First-principles data

Ca-doped BaZrO₃ perovskite (4 Ca replacing Ba per 8 f.u.), one quasi-random atomic arrangement, vanishing stress tensor, symmetry Pm, pseudo-cubic axes a, b, c from shortest to longest / PBEsol on r2SCAN+rVV10 geometries (remark: not checked against measurements) / mean Born effective charge Z*aa of Ba 2.65 e / average Born dynamical charge of Ba along b 2.78 e / mean Z*cc(Ba) 2.70 e / mean Born effective charge Z*aa of Ca 2.59 e / average Born dynamical charge of Ca along b 2.40 e / mean Z*cc(Ca) 2.63 e